Simulation summary

Crystal  Method  Remark  Substitutional B energy relative to the most stable B site there [eV]  E(B_i) − E(most stable B state there) [eV]
B diffusion along the Σ19 (116)[1-10] symmetric tilt grain boundary in bcc W  RPBE  the same calculation in r2SCAN missed its lab check  1.01  0.00